First-principles data

According to r2SCAN meta-GGA, tetragonal LaRuBN in P4/nmm, #129 has a density of states N(E) averaged over approximately EF ± 0.2 eV of 0.418 states/eV per atom.